First-principles data

Calculations on AgZnAsO4 (space group I-4) with RPA@r2SCAN yield a formation energy of -1.3 eV per atom.
With DFT (PBEsol), we obtain for ErTiSi (space group P4/nmm) ((110) biaxial strain, ε = +2.4%) (remark: doubtful: the cells may be in different spin or electronic states, so their differences needn't come from the stated change) a density of states within about 0.2 eV of the Fermi level of 2.601 states/eV per atom, a spin polarisation near the Fermi level of -65.33 % and an energy relative to the unstrained cell of -3.175 meV/atom.